First-principles data

With HISS, we obtain for Cs2SeCl4Br2 (I4/mmm) a bulk modulus of 10 GPa.
Calculations on ZnHg2CdTe3S (Cm, no. 8) with MACE-MPA-0 (machine-learned potential) yield a bulk modulus of 39 GPa.
Calculations on BaSr3Li3AgAs4 (Cm) with DFT-PBEsol yield a bulk modulus of 45 GPa.
With DFT-PBEsol, we obtain for Mg2ScTaO6 (R3) a bulk modulus of 168 GPa.
With PET-MAD-S 1.6 (machine-learned potential), we obtain for Fr3CsBr4F4 (Amm2) a bulk modulus of 25 GPa.
Calculations on NaEu4Ba (P4/mmm, no. 123) with PET-OMat-S (machine-learned potential) yield a bulk modulus of 12 GPa.
With DFT-PBEsol, we obtain for LiNaRbAs (R3m, no. 160) a bulk modulus of 16 GPa.
Calculations on Cd4BeSe2Te3 (Cm, no. 8) with SevenNet-l3i5 (machine-learned potential) yield a bulk modulus of 40 GPa.